At the r²SCAN, Reuss's bound at 300 K level, 2H-CuScO2 (P63/mmc) shows a bulk modulus (Reuss bound) at 300 K calculated with r²SCAN of 139.4 GPa. According to r²SCAN, Reuss's bound at 300 K, Ag2NdGe2 (I4/mmm, No. 139) has a bulk modulus (Reuss bound) at 300 K calculated with r²SCAN of 84.9 GPa. According to r²SCAN, Reuss's bound at 300 K, Co2MnSc (Fm-3m, No. 225) has a bulk modulus (Reuss bound) at 300 K calculated with r²SCAN of 124.9 GPa. According to r²SCAN, Reuss's bound at 300 K, Re6Ra4O19 (I23, No. 197) has a bulk modulus (Reuss bound) at 300 K calculated with r²SCAN of 132.7 GPa. At the r²SCAN, Reuss's bound at 300 K level, Ag2Li3F4 (P3m1, No. 156) shows a bulk modulus (Reuss bound) at 300 K calculated with r²SCAN of 57.0 GPa. At the r²SCAN, Reuss's bound at 300 K level, Heusler InMnCu2 shows a bulk modulus (Reuss bound) at 300 K calculated with r²SCAN of 103.1 GPa. At the r²SCAN, Reuss's bound at 300 K level, ZrCu (P4/nmm) shows a bulk modulus (Reuss bound) at 300 K calculated with r²SCAN of 117.4 GPa. In the lab, ZrCu (amorphous) shows a bulk modulus of 101.2 GPa. At the r²SCAN, Reuss's bound at 300 K level, Ru9Pd7As48 (R-3) shows a bulk modulus (Reuss bound) at 300 K calculated with r²SCAN of 117.3 GPa. At the r²SCAN, Reuss's bound at 300 K level, Ga7Fe16Sc6 (Fm-3m, No. 225) shows a bulk modulus (Reuss bound) at 300 K calculated with r²SCAN of 109.3 GPa. At the r²SCAN, Reuss's bound at 300 K level, MnGeO4 (Pmn2_1, No. 31) shows a bulk modulus (Reuss bound) at 300 K calculated with r²SCAN of 239.3 GPa. According to r²SCAN, Reuss's bound at 300 K, BeB2O4 (R-3, No. 148) has a bulk modulus (Reuss bound) at 300 K calculated with r²SCAN of 256.5 GPa. At the r²SCAN, Reuss's bound at 300 K level, KSrBi (Pnma) shows a bulk modulus (Reuss bound) at 300 K calculated with r²SCAN of 17.4 GPa. At the r²SCAN, Reuss's bound at 300 K level, Zr5Fe24 (I-43m) shows a bulk modulus (Reuss bound) at 300 K calculated with r²SCAN of 141.1 GPa. According to r²SCAN, Reuss's bound at 300 K, Sc3Se2S2 (C2/m) has a bulk modulus (Reuss bound) at 300 K calculated with r²SCAN of 62.9 GPa. According to r²SCAN, Reuss's bound at 300 K, LuAlO3 (Pnma) has a bulk modulus (Reuss bound) at 300 K calculated with r²SCAN of 212.5 GPa. According to r²SCAN+rVV10, Reuss's bound at 300 K, ZnFe4Ta2Si (P4/mmm, No. 123) has a bulk modulus (Reuss bound) at 300 K calculated with r²SCAN of 252.8 GPa. According to r²SCAN, Reuss's bound at 300 K, Na7Sr8Mg9 (P-3m1) has a bulk modulus (Reuss bound) at 300 K calculated with r²SCAN of 13.7 GPa. At the r²SCAN, Reuss's bound at 300 K level, Nb3CuO8 (P2_1/c, No. 14) shows a bulk modulus (Reuss bound) at 300 K calculated with r²SCAN of 127.8 GPa. At the r²SCAN, Reuss's bound at 300 K level, scandium arsenate (ScAsO4) (Cmmm, No. 65) shows a bulk modulus (Reuss bound) at 300 K calculated with r²SCAN of 189.3 GPa. According to r²SCAN, Reuss's bound at 300 K, ThYB5 (P2_1/c, No. 14) has a bulk modulus (Reuss bound) at 300 K calculated with r²SCAN of 133.9 GPa. According to r²SCAN, Reuss's bound at 300 K, GaBeBO4 (I2_12_12_1, No. 24) has a bulk modulus (Reuss bound) at 300 K calculated with r²SCAN of 197.7 GPa. At the r²SCAN, Reuss's bound at 300 K level, Ni3Li (Pm-3m, No. 221) shows a bulk modulus (Reuss bound) at 300 K calculated with r²SCAN of 137.2 GPa. At the r²SCAN, Reuss's bound at 300 K level, Er2SiO4Se (Pbcm) shows a bulk modulus (Reuss bound) at 300 K calculated with r²SCAN of 117.6 GPa. At the r²SCAN, Reuss's bound at 300 K level, Be3Al2Si6O18 beryl shows a bulk modulus (Reuss bound) at 300 K calculated with r²SCAN of 181.7 GPa. When it is measured, the bulk modulus is 176 GPa (beryl, single crystal, 298 K, adiabatic). At the r²SCAN, Reuss's bound at 300 K level, Be2SiO4 (R-3) shows a bulk modulus (Reuss bound) at 300 K calculated with r²SCAN of 183.2 GPa. In the lab, it shows a bulk modulus of 201 GPa (phenakite, high-pressure diffraction). According to r²SCAN, Reuss's bound at 300 K, aluminum antimonate (AlSbO4) (P2_1/c, No. 14) has a bulk modulus (Reuss bound) at 300 K calculated with r²SCAN of 200.9 GPa. According to r²SCAN, Reuss's bound at 300 K, Cs2NaFeF6 (Fm-3m) has a bulk modulus (Reuss bound) at 300 K calculated with r²SCAN of 36.2 GPa. At the r²SCAN, Reuss's bound at 300 K level, VCaO2 (R-3m, No. 166) shows a bulk modulus (Reuss bound) at 300 K calculated with r²SCAN of 144.0 GPa. According to r²SCAN, Reuss's bound at 300 K, Pt3CaO6 (Immm, No. 71) has a bulk modulus (Reuss bound) at 300 K calculated with r²SCAN of 191.5 GPa. At the r²SCAN, Reuss's bound at 300 K level, MgTbB5O10 (P2_1/c, No. 14) shows a bulk modulus (Reuss bound) at 300 K calculated with r²SCAN of 150.8 GPa. At the r²SCAN, Reuss's bound at 300 K level, SnCu5 (F-43m, No. 216) shows a bulk modulus (Reuss bound) at 300 K calculated with r²SCAN of 118.5 GPa. At the r²SCAN, Reuss's bound at 300 K level, Al8Si15As9 (P-4m2, No. 115) shows a bulk modulus (Reuss bound) at 300 K calculated with r²SCAN of 81.7 GPa.